Task: estimate the ωB97M-V//ωB97X-D3(BJ) result for gaseous V(NMe2)2 (name: bis(dimethylamido)vanadium) (remark: not checked against measurements).
Answer: vertical IP 6.47 eV and adiabatic IE 6.09 eV

Task: estimate the r²SCAN-D4//ωB97X-D3(BJ) result for gaseous Nb(O)Me (name: methyloxoniobium) (remark: not checked against measurements).
Answer: vertical IP 7.43 eV, adiabatic IE 7.37 eV and electron affinity (vertical) 0.81 eV